First-principles data

Formula & Symmetry & Theory & Average nearest-neighbor distance around W (CN = 6) [Å] \\
\hline
W4Se7S & Cm & PBE+D3(BJ) & 2.520 \\